Cd2InGa3O8 (space group R-3m) (+1.2% biaxial strain in the (0001) plane) was studied in PBEsol, where its unit cell dimension a equals 6.207 Å, its unit-cell edge length c equals 15.41 Å, its crystallographic density D_x equals 6.557 g cm⁻³, its mean nearest-neighbour distance equals 2.056 Å, its shortest bond length from Cd to its first coordination sphere equals 2.168 Å and its distance from cadmium to the furthest atom in its first coordination sphere equals 2.181 Å.

Within PBEsol, ordered Ga0.5Al0.5N (space group P3m1) (+2% (0001) biaxial strain) is found to have a unit cell dimension a of 3.209 Å, a unit-cell edge length c of 15.12 Å, a crystallographic density D_x of 4.607 g cm⁻³, a mean nearest-neighbour distance of 1.925 Å, a shortest bond length from N to its first coordination sphere of 1.901 Å and a distance from nitrogen to the furthest atom in its first coordination sphere of 1.968 Å.

Within PBE, ordered Hf0.25Zr0.75O2 (space group I-42m) (+0.75% (001) biaxial strain) is found to have a unit cell dimension a of 5.153 Å, a unit-cell edge length c of 10.51 Å, a crystallographic density D_x of 6.903 g cm⁻³, a mean nearest-neighbour distance of 2.083 Å and a lattice strain Δd/d_0 of the (001) planes of -0.302 %.

Within PBE+D3(BJ), PtSnS4 (space group C2/m) (-2% (100) biaxial strain) is found to have a unit cell dimension a of 12.68 Å, a lattice parameter b of 3.542 Å, a unit-cell edge length c of 6.131 Å, a crystallographic density D_x of 6.069 g cm⁻³, a mean nearest-neighbour distance of 2.416 Å and a shortest bond length from S to its first coordination sphere of 2.387 Å.

Within PBEsol, PdCoFe (space group Imm2) (remark: doubtful) is found to have a unit cell dimension a of 2.630 Å, a lattice parameter b of 3.468 Å and a unit-cell edge length c of 8.087 Å.

Within PBEsol, ordered SnS1.5Te0.5 (space group R-3m) is found to have a unit cell dimension a of 7.725 Å, a unit-cell edge length c of 17.75 Å, a crystallographic density D_x of 5.009 g cm⁻³ and a mean nearest-neighbour distance of 2.639 Å.

Within r2SCAN+rVV10, PbZnS2 (space group P4/nmm) (P = 2 GPa) is found to have a unit cell dimension a of 4.808 Å, a unit-cell edge length c of 7.968 Å, a crystallographic density D_x of 6.072 g cm⁻³, a mean nearest-neighbour distance of 2.585 Å and a Pb-site bond length averaged over the 5 nearest neighbours of 2.790 Å.

MoReS4 (space group P-6m2) was studied in rev-vdW-DF2, where its unit cell dimension a equals 3.171 Å, its unit-cell edge length c equals 12.15 Å, its crystallographic density D_x equals 6.437 g cm⁻³ and its mean nearest-neighbour distance equals 2.408 Å.